DFT results

PBEsol on rescaled r²SCAN geometries predicts that a free-standing 0.6 nm diameter [100] nanowire of ScAl in Pm-3m (5 atoms per repeat, as Al3Sc2, 300 K, current along the wire) (remark: not checked against measurements; functionals differ widely on its moments) has a ballistic conductance Gb of 2.86 G₀, a ballistic conductance per unit cross-sectional area of 0.792 ×10¹⁵ S/m², a (G_bal/A)/(G_bal/A)_bulk of 2.13, a σ/σ_bulk (same constant τ) of 1.42 and a percentage of ballistic conductance carried by majority-spin electrons of 42 %. r²SCAN gives a suspended 0.48 nm diameter [110]-oriented nanowire of Mo₂N (dimolybdenum nitride) in I4₁/amd (longitudinal transport at 300 K, one 9-atom Mo₆N₃ unit per period) (remark: not checked against measurements; partly reconstructed from the ideal cut; magnetic here, unlike the bulk, perhaps spuriously; functionals differ widely on its moments; another spin state competes; gapped, so only thermal carriers conduct and the value is very unsure) a ballistic conductance Gb of 0.0057 G₀, a ballistic conductance per unit cross-sectional area of 0.0025 ×10¹⁵ S/m², a (G_bal/A)/(G_bal/A)_bulk of 0.0027 and a σ/σ_bulk (same constant τ) of 0.0007. PBEsol on rescaled r²SCAN geometries predicts that a suspended 1.27 nm diameter [001]-oriented nanowire of TiAl (titanium aluminide) in P4/mmm (4-atom-cell indexing, 32-atom period of composition Al₁₆Ti₁₆, T = 300 K, transport along the wire axis) (remark: not checked against measurements) has a ballistic conductance Gb of 8.16 G₀, a ballistic conductance per unit cross-sectional area of 0.505 ×10¹⁵ S/m², a (G_bal/A)/(G_bal/A)_bulk of 0.682, a σ/σ_bulk (same constant τ) of 0.373 and a percentage of ballistic conductance carried by majority-spin electrons of 56 %. r²SCAN on rescaled PBEsol geometries gives a suspended 1.74 nm diameter [110]-oriented nanowire of CoAl (cobalt aluminide) in Pm3̄m (longitudinal transport at 300 K, one 84-atom Al₄₂Co₄₂ unit per period) (remark: not checked against measurements) a ballistic conductance Gb of 11.8 G₀, a ballistic conductance per unit cross-sectional area of 0.386 ×10¹⁵ S/m², a (G_bal/A)/(G_bal/A)_bulk of 1.02, a σ/σ_bulk (same constant τ) of 0.621 and a percentage of ballistic conductance carried by majority-spin electrons of 50 %. PBEsol on rescaled r²SCAN geometries gives a suspended 0.78 nm diameter [110]-oriented nanowire of W₂N (ditungsten nitride) in I4₁/amd (longitudinal transport at 300 K, one 24-atom W₁₆N₈ unit per period) (remark: not checked against measurements; partly reconstructed from the ideal cut; functionals differ widely on its moments; its moments gain little, and may vanish with more k-points) a ballistic quantum conductance at ΔEF = -0.2 eV of 2.01 G₀, a ballistic quantum conductance at ΔEF = -0.1 eV of 1.75 G₀, a ballistic quantum conductance at ΔEF = +0.1 eV of 1.59 G₀ and a ballistic quantum conductance at ΔEF = +0.2 eV of 1.82 G₀.